[r2SCAN+rVV10] BaP2 (C2/m): electrons per atom (filled shells, Ba 5p) = 6.0, band centre from the valence band top (filled shells, Ba 5p) = -13.33 eV, electrons per atom (filled shells, P 3p) = 4.0, band centre from the valence band top (filled shells, P 3p) = -2.93 eV
[r2SCAN] tetragonal CoCaGe₃ (I4mm): electrons per atom (filled shells, Co 3d) = 8.1, band centre from the Fermi level (filled shells, Co 3d) = -1.71 eV, electrons per atom (filled shells, Ge 4s) = 1.5, band centre from the Fermi level (filled shells, Ge 4s) = -8.39 eV, electrons per atom (filled shells, Ge 4p) = 2.9, band centre from the Fermi level (filled shells, Ge 4p) = -3.31 eV
[r2SCAN] orthorhombic SnZnTi₄ (Pmmn): electrons per atom (filled shells, Sn 5p) = 3.3, band centre from the Fermi level (filled shells, Sn 5p) = -3.19 eV
[r2SCAN] tetragonal InRu₂Si (P4/mmm): electrons per atom (filled shells, Ru 4d) = 7.6, band centre from the Fermi level (filled shells, Ru 4d) = -2.33 eV, electrons per atom (filled shells, In 5s) = 0.9, band centre from the Fermi level (filled shells, In 5s) = -7.04 eV, electrons per atom (filled shells, In 5p) = 2.0, band centre from the Fermi level (filled shells, In 5p) = -4.14 eV
[r2SCAN] hexagonal FeHfGe (P6̄2m): electrons per atom (filled shells, Hf 5d) = 3.2, band centre from the Fermi level (filled shells, Hf 5d) = -2.56 eV, electrons per atom (filled shells, Fe 3d) = 6.8, band centre from the Fermi level (filled shells, Fe 3d) = -2.19 eV, electrons per atom (filled shells, Ge 4s) = 1.3, band centre from the Fermi level (filled shells, Ge 4s) = -9.62 eV
[r2SCAN] monoclinic K₂RbCs₃F₆ (C2/m): electrons per atom (filled shells, F 2p) = 5.8, band centre from the valence band top (filled shells, F 2p) = -0.37 eV
[r2SCAN+rVV10] triclinic C₉H₈ClN₉O₆ (P1̄): electrons per atom (filled shells, N 2p) = 2.8, band centre from the valence band top (filled shells, N 2p) = -5.99 eV, electrons per atom (filled shells, Cl 3p) = 5.7, band centre from the valence band top (filled shells, Cl 3p) = -0.42 eV
[r2SCAN] YPd5Ga2 (Immm): electrons per atom (filled shells, Ga 4p) = 2.1, band centre from the Fermi level (filled shells, Ga 4p) = -3.53 eV
[r2SCAN] monoclinic Mo₂GaCuO₈ (C2/c): electrons per atom (filled shells, Cu 3d) = 9.5, band centre from the valence band top (filled shells, Cu 3d) = -1.13 eV, electrons per atom (filled shells, Ga 4s) = 0.5, band centre from the valence band top (filled shells, Ga 4s) = -8.23 eV, electrons per atom (filled shells, Ga 4p) = 0.7, band centre from the valence band top (filled shells, Ga 4p) = -6.44 eV
[r2SCAN] orthorhombic Yb₂LiF₇ (Cmm2): electrons per atom (filled shells, Yb 5d) = 0.9, band centre from the valence band top (filled shells, Yb 5d) = -3.86 eV, electrons per atom (filled shells, Yb 4f) = 13, band centre from the valence band top (filled shells, Yb 4f) = -1.19 eV, electrons per atom (filled shells, F 2p) = 5.6, band centre from the valence band top (filled shells, F 2p) = -3.21 eV
[r2SCAN+rVV10] tetragonal InY₅Te₄ (I4/m): electrons per atom (filled shells, Te 5s) = 1.6, band centre from the Fermi level (filled shells, Te 5s) = -12.77 eV, electrons per atom (filled shells, Te 5p) = 4.5, band centre from the Fermi level (filled shells, Te 5p) = -4.43 eV
[r2SCAN] tetragonal Ga₂ZnPt₄Sc (P4/mmm): electrons per atom (filled shells, Ga 4s) = 1.2, band centre from the Fermi level (filled shells, Ga 4s) = -7.60 eV, electrons per atom (filled shells, Ga 4p) = 2.5, band centre from the Fermi level (filled shells, Ga 4p) = -4.44 eV
[r2SCAN] rhombohedral Pt₂RuSc₄ (R3̄m): electrons per atom (filled shells, Sc 3d) = 1.8, band centre from the Fermi level (filled shells, Sc 3d) = -2.24 eV, electrons per atom (filled shells, Ru 4d) = 7.6, band centre from the Fermi level (filled shells, Ru 4d) = -1.88 eV, electrons per atom (filled shells, Pt 5d) = 8.9, band centre from the Fermi level (filled shells, Pt 5d) = -3.99 eV
[r2SCAN] Y2CoPt4Ge3 (P-4m2): electrons per atom (filled shells, Y 4d) = 2.0, band centre from the Fermi level (filled shells, Y 4d) = -2.81 eV, electrons per atom (filled shells, Co 3d) = 7.6, band centre from the Fermi level (filled shells, Co 3d) = -2.92 eV, electrons per atom (filled shells, Pt 5d) = 9.0, band centre from the Fermi level (filled shells, Pt 5d) = -4.12 eV
[r2SCAN] rhombohedral ScMg₃Cs₂F₁₂ (R3̄m): electrons per atom (filled shells, Cs 5p) = 6.0, band centre from the Fermi level (filled shells, Cs 5p) = -4.44 eV, electrons per atom (filled shells, Sc 3d) = 1.0, band centre from the Fermi level (filled shells, Sc 3d) = -2.07 eV, electrons per atom (filled shells, F 2p) = 5.7, band centre from the Fermi level (filled shells, F 2p) = -1.29 eV
[r2SCAN+U] orthorhombic TiCrYO₅ (Pbam): electrons per atom (filled shells, O 2p) = 4.9, band centre from the valence band top (filled shells, O 2p) = -3.38 eV